{"formula": "amorphous oxide with a metal composition of In:Ga:Zn = 2:3:1", "case": "Zn atom (neighbours O at 2.03, 2.08, 2.11, 2.12 and 2.14 Å; nearest metal Ga at 2.92 Å), defect-free, quenched sample 7", "xc": "r²SCAN", "remark": "not checked against measurements; a learned potential made the glass", "initial-state Zn 1s binding-energy shift (relative to its element's mean in the defect-free film) [eV]": 0.01}
{"formula": "amorphous In-Zn oxide (In:Zn = 5:1)", "case": "Zn atom (bonded to 5 O; to 4 O without the defect; 3.37 Å from the defect) at an O vacancy holding two H (charge 0; as two H on metals; the missing O was bonded to 3 In; nearest metals In at 1.8 Å, In at 2.3 Å, In at 2.4 Å, In at 3.1 Å and In at 3.3 Å)", "xc": "r²SCAN", "remark": "not checked against measurements; a learned potential made the glass; with the core hole its sign may differ", "initial-state Zn 1s binding-energy shift (relative to its element's mean in the defect-free film) [eV]": -0.01, "initial-state Zn 1s binding-energy shift (relative to the same atom without the defect) [eV]": -0.04}